Task: estimate the DFT-r2SCAN result for La2O2(SO4) [#15] (remark: with a line 98% as strong at 1097 cm⁻¹).
Answer: frequency of the most intense IR-active phonon from 770 to 1250 cm⁻¹ 1156 1/cm